Simulation summary

low-density amorphous InGaZnO<sub>4</sub> (5.53 g/cm³), Zn atom (bonded to 5 O; 3.94 Å from the defect) at an O vacancy holding one H (charge -1; as H on metal; the missing O was bonded to 2 In and 1 Ga; nearest metals In at 1.4 Å, In at 2.1 Å, Ga at 2.7 Å, Ga at 3.2 Å and Zn at 3.2 Å)
functional: r2SCAN
remark: such values missed their lab check; a learned potential made the glass; it may ionize in a larger cell; metals trap two of the electrons, and in HSE06 such forms are almost never as stable as charge +1
⁶⁷Zn quadrupolar coupling constant C_Q: 13.4 MHz
quadrupolar asymmetry: 0.65